crystal & space group & functional & mean atomic volume [Å³ per atom] \\
\hline
ThInBaRbTe$_5$ & #36 & r²SCAN+rVV10 & 38 \\